Calculated properties

crystal	symmetry	case	functional	result
CuCrSe4	P2/m, monoclinic	with the lattice vectors of CrAuSe4	DFT (r2SCAN)	highest Γ-point phonon frequency of the simulation cell 259.0 cm⁻¹; largest single-site spin moment (m_max) 3.017 μ_B
ZnMgNaKP2	Pmm2, orthorhombic	-	DFT (r2SCAN)	highest Γ-point phonon frequency of the simulation cell 350.0 cm⁻¹; enthalpy of mixing ΔH_mix from the P4mm end members KNaMg2P2 and KNaZn2P2 -5.688 meV/atom